Computed values

Formula, System, Method, Remark, Mean bond length of NH bound to 2 cations (at the polarization's positive face) [Å], Mean Bader charge of NH bound to 2 cations (at the polarization's positive face) [e], Mean bond length of O bound to 2 cations (at the polarization's positive face) [Å], Mean Bader charge of O bound to 2 cations (at the polarization's positive face) [e], Mean bond length of O bound to 3 cations (at the polarization's positive face) [Å], Mean Bader charge of O bound to 3 cations (at the polarization's positive face) [e]
a free-standing (100) film of 6 cation layers cut from polar orthorhombic (Pca21) Hf0.5Zr0.5O2, "polar axis c, Hf and Zr in alternate planes, with 1 × (O replaced by NH) on each face per 26 Å² cell", r2SCAN+rVV10, not checked against measurements, 2.11, -1.16, 2.01, -1.28, 2.07, -1.31